{"compound": "SrPd(PO4)2", "space_group": "C2/c", "method": "r2SCAN", "rms displacement of P along the a axis at 298 K [Å]": 0.077, "rms displacement of P along the b axis at 298 K [Å]": 0.064, "root mean square atomic displacement (P, ∥ c, 298 K) [Å]": 0.072, "rms displacement of O along the a axis at 298 K [Å]": 0.091, "rms displacement of O along the b axis at 298 K [Å]": 0.094, "root mean square atomic displacement (O, ∥ c, 298 K) [Å]": 0.095}
{"compound": "MnIn2TiO6", "space_group": "R3", "method": "r2SCAN+U", "root mean square atomic displacement (Mn, ∥ c, 298 K) [Å]": 0.086, "298 K rms displacement ⟨u_⊥c²⟩^(1/2) of manganese atoms [Å]": 0.074, "root mean square atomic displacement (In, ∥ c, 298 K) [Å]": 0.072, "298 K rms displacement ⟨u_⊥c²⟩^(1/2) of indium atoms [Å]": 0.065, "root mean square atomic displacement (Ti, ∥ c, 298 K) [Å]": 0.068, "298 K rms displacement ⟨u_⊥c²⟩^(1/2) of titanium atoms [Å]": 0.065}